Computed values

1. the intrinsic stacking fault on (111) in a random fcc Cu0.833Ni0.167 alloy, without segregation: PBEsol on r2SCAN geometries (remark: the same calculation in r2SCAN missed its lab check) stacking fault energy (SFE) 69.6 mJ/m²
2. CdTe (F-43m), CTB on (111), ortho-twin, ε_⊥ = −3%, work term at constant σ_⊥ included: PBEsol on r2SCAN geometries (remark: not checked against measurements) fault energy per unit area 7.9 mJ/m²
3. GaN (P63mc), I2 stacking fault on (0001), under 3% tensile strain along the plane's normal, counting the work against that constant stress: r²SCAN (remark: not checked against measurements) fault energy per unit area 43.6 mJ/m²
4. the intrinsic stacking fault on (111) in a random fcc Au0.917Pt0.083 alloy, without segregation: r²SCAN (remark: this method missed its lab check) stacking fault energy (SFE) 50.7 mJ/m²